Calculated properties

We ran DFT (PBEsol) on CuHoAs₂ in P4/nmm, No. 129 and found that its mean density of states in a window of roughly ±0.2 eV centred on E_F is 1.416 states/eV per atom, its spin polarisation near the Fermi level is -78.13 % and its largest atomic spin magnetic moment is 3.693 μB.

When β-Cr₂N (101̄0) (4.1-Å-thick slab) is calculated with r2SCAN meta-GGA, the mean density of states in a window of roughly ±0.2 eV centred on E_F is 1.172 states/eV per atom.